Calculated properties

Calculations on monoclinic C7H12Cl6N6O6 (No. 5) (pressurized to 3 GPa) with r2SCAN0 yield a theoretical band gap of 6.20 eV.
Calculations on PbMn2Cl6 (P-31m) (-2% uniaxial strain along [0001]) with DFT-LDA yield a largest spin moment on one atom of 4.257 μB, a magnetocrystalline anisotropy (positive for an easy axis) of -0.045 meV/atom, a magnetocrystalline anisotropy per volume (positive for an easy axis) of -0.292 MJ/m³ and an orbital moment of the most magnetic element of 0.009 μB.